half-Heusler YbPdBi, (110)-oriented surface, film thickness 4.7 Å by HSE => electron work function 3.66 eV
cubic CoCuAl2 (#225), neutral Al antisite on the Co site, 32-atom host supercell, chemical potentials taken from the elemental phases by PET-OMat-S (machine-learned potential) => formation energy 1.77 eV
tetragonal CdZn2SeTe2 (#119), neutral Zn vacancy, 30-atom host supercell by WC => calculated widest DOS gap near the Fermi level E_F 0.945 eV, calculated E_gap (HOMO-LUMO) 0.000 eV
tetragonal MgZr2Pd9 (#123), neutral Zr vacancy, 24-atom host supercell by HISS => N(E) within ~0.4 eV of E_F 0.437 states/eV per atom
Tl2TiO3 (Pnma), (100) surface, 18.9 Å film by r²SCAN => surface formation energy 0.29 J m⁻²
Mg2Au3AgHg3 (Cm) by r2SCAN-L => N(E) within ~0.4 eV of E_F 0.248 states/eV per atom
trigonal TaSn2SSe5 (#156), neutral S antisite on the Se site (site 5 of 5), 36-atom host supercell, chemical potentials taken from the elemental phases by r2SCAN+D3(BJ) => formation energy -0.38 eV
hexagonal Sr2LaAg6 (#191), (10-10)-oriented surface, film thickness 7.1 Å by GGA-PBEsol (remark: doubtful) => N(E) within ~0.2 eV of E_F 0.600 states/eV per atom
orthorhombic K4Ag2SbBi (#38), neutral K vacancy (site 2 of 2), 32-atom host supercell, chemical potentials taken from the elemental phases by HSE (remark: doubtful: it includes the strain energy of another functional's geometry) => formation energy 1.89 eV
cubic BaPtGe (#198), (001)-oriented surface, film thickness 6.7 Å by r²SCAN => surface formation energy 0.92 J m⁻²
tetragonal PdTl2Br4Cl2 (#139) by PET-MAD-S 1.6 (machine-learned potential) => enthalpy of formation -0.85 eV/atom
triclinic Na3LiWO5 (#2), (100)-oriented surface, film thickness 10.4 Å by N12-SX => E_vac − E_CBM 0.86 eV
Sr2AuN (R-3m), (11-20) surface, 7.6 Å film by vdW-DF2 (remark: doubtful: it includes the strain energy of another functional's geometry) => surface formation energy 0.68 J m⁻²
rhombohedral W6Ag (#148), (10-10)-oriented surface, film thickness 10.3 Å by GGA-PBEsol => calculated bandgap 0.00 eV
Ti2MnFe (Fm-3m), (110) surface, 8.3 Å film by DFT-LDA (remark: doubtful: it includes the strain energy of another functional's geometry) => surface formation energy 3.34 J m⁻²
2H-MoTe2, Ag substitutional on Mo, 1/8 substitution by HISS => calculated E_gap (HOMO-LUMO) 0.000 eV
orthorhombic FeRu3Co2Ni2 (#42) by PET-OMat-S (machine-learned potential) => enthalpy of formation 0.13 eV/atom
orthorhombic Ca3MgLa2Pt4 (#21) by vdW-DF-C09 => N(E) within ~0.4 eV of E_F 0.594 states/eV per atom
In3PAs2 (P-3m1), (10-10) surface, 3.4 Å film by HISS (remark: doubtful) => N(E) within ~0.2 eV of E_F 0.423 states/eV per atom
Zr3Pd2In (P4/mmm) by r²SCAN => unit cell dimension a 3.191 angstrom, c 11.60 angstrom, theoretical density 8.452 g/cm³, average nearest-neighbor distance 2.923 angstrom, minimum distance between any two atoms 2.828 angstrom
CeO2, (111)-oriented film, thickness ≈ 9 Å, Se substituted for the outermost O by HSE => calculated direct gap E_g,dir 1.411 eV
rhombohedral Sc4Pt2AgCu (#166), neutral Sc antisite on the Pt site, 32-atom host supercell, chemical potentials taken from the elemental phases by BEEF-vdW (remark: doubtful: it includes the strain energy of another functional's geometry) => formation energy 3.60 eV
Ga5Al7 (C2/m), neutral Ga vacancy (next to 8 Al and 4 Ga), 36-atom cell by r²SCAN => N(E) within ~0.4 eV of E_F 0.385 states/eV per atom
zircon-type LuVO4 (#141), P substitutional on O, with 4.17% phosphorus by GGA-PBEsol => total spin moment m_s of the cell 1 μB, highest spin magnetic moment among all atomic sites 0.323 μB